First-principles data

W6PtAl (Pm-3) / PBEsol / formation enthalpy -0.1 eV/atom
Sn4S2TeSe (Pm), +2.4% biaxial strain in (001), no Poisson relaxation / LDA (remark: doubtful) / electron effective mass m* 0.37 mₑ